## uncovered (110) face of tungsten, surface W atom (bonded to H and 10 W, and to S of the adsorbate; level with the adsorbate-free surface's top heavy atom) beside reacted BuSH (split into C4H9S (on W) and H (on W)), coverage = 0.88/nm2
r2SCAN ΔSCF on r2SCAN+rVV10 geometries results
remark: its lab check passed, but had no case like this; other products may be lower
EB(W 4f7/2) (EF = 0, calibrated to one experimental line): 31.27 eV
binding energy offset of the tungsten 4f7/2 photoemission peak from the substrate's own peak: -0.12 eV
initial-state component of the W 4f7/2 binding energy shift with respect to the substrate line: 0.03 eV
final-state contribution to the W 4f7/2 core-level shift relative to the substrate peak: -0.15 eV